Q: What does OFR2 give for monoclinic Li₃MgRu₄Zn₄ (Cm, No. 8)?
A: The density of states within about 0.4 eV of the Fermi level is 0.502 states/eV per atom.

Task: estimate the HISS+SOC result for tetragonal SiSeS (P4/mbm, No. 127).
Answer: density of states within about 0.4 eV of the Fermi level 0.077 states/eV per atom

Task: estimate the DFT-LDA result for trigonal Ba₃CaRu₂Se₉ (P-3m1, No. 164).
Answer: density of states within about 0.4 eV of the Fermi level 0.857 states/eV per atom

Q: What does BEEF-vdW give for hexagonal YTi₃N₄ (P6₃/mmc, No. 194)?
A: The density of states within about 0.4 eV of the Fermi level is 0.379 states/eV per atom.

Q: What does HLE17 give for Mg4Sc6HfZr (I4/mmm) (+2% biaxial strain in the (001) plane)?
A: The density of states within about 0.4 eV of the Fermi level is 1.284 states/eV per atom.

Q: What does DFT (PBEsol) give for hexagonal Ti₂Co₃Ge (P6₃/mmc, No. 194) (cell parameters taken from Hf₂Co₃Ge)?
A: The density of states within about 0.4 eV of the Fermi level is 1.317 states/eV per atom.

Task: estimate the BEEF-vdW result for monoclinic CoCu₂ (P2₁/m, No. 11) (remark: not the ground state).
Answer: density of states within about 0.4 eV of the Fermi level 1.256 states/eV per atom and largest spin moment on one atom 1.075 μB

Q: What does DFT-LDA give for rhombohedral UCo₃ (R-3m, No. 166) (biaxial ε∥ = +1.5%, (0001) plane)?
A: The density of states within about 0.4 eV of the Fermi level is 1.587 states/eV per atom, the energy relative to the unstrained cell is 7.825 meV/atom and the mean in-plane stress, positive in tension is 6.645 GPa.